First-principles data

SrAl₂HfO₆ (I-42m) by r2SCAN -> m_h* (harmonic average over directions) 1.013 m₀
Hf3S5Se, sheet, +1.5% biaxial strain in its plane by rev-vdW-DF2 -> m_h* (harmonic average over directions) 0.260 m₀, ΔE vs. the undeformed cell 5.106 meV per atom, mean in-plane stress (σ_xx + σ_yy)/2 (negative in compression) 1.381 N/m
Hf₃Si₃N₈ (Imm2), at a pressure of 8 GPa by PBEsol (remark: doubtful) -> m_h* (harmonic average over directions) 2.420 m₀
LaPb2TaO6 (C2/m), -1.5% biaxial strain in the (001) plane by PBE -> m_h* (harmonic average over directions) 0.843 m₀
ScZnInO₄ (R3m) by mBJ -> m_h* (harmonic average over directions) 2.090 m₀
HfZrTiSiO₈ (I-4m2), biaxially strained by +1% in the (110) plane by PBE -> m_h* (harmonic average over directions) 4.265 m₀, ΔE vs. the undeformed cell 1.931 meV per atom, mean in-plane stress σ_∥ (positive = tensile) 2.806 GPa
SnGe₂O₆ (C2), biaxially strained by -2% in the (010) plane by PBEsol (remark: doubtful) -> m_h* (harmonic average over directions) 3.579 m₀
ZrSi₂O₆ (C222) by r2SCAN (remark: doubtful) -> m_h* (harmonic average over directions) 1.950 m₀
CrO₃ (Ama2) by r2SCAN+D3(BJ) (remark: doubtful) -> m_h* (harmonic average over directions) 2.208 m₀
Ba2SnZrO6 (P4/mmm) by r2SCAN (remark: doubtful) -> m_h* (harmonic average over directions) 1.393 m₀
ZrSn₃S₈ (R-3m) by AM05 -> m_h* (harmonic average over directions) 0.994 m₀
MgZnO₂ (C2/m) by PBEsol (remark: doubtful) -> m_h* (harmonic average over directions) 1.030 m₀